Computed values

O2(ads) → 2 O(ads) on Ru(10-15) with 8.9 preadsorbed O atoms per nm², 1.35 nm² cell by RPBE//rev-vdW-DF2 (remark: the layer rearranges into a higher form than its reference, and a lower one may exist; the search may have missed a lower arrangement of the layer) → reverse barrier referenced to the products adsorbed separately 2.46 eV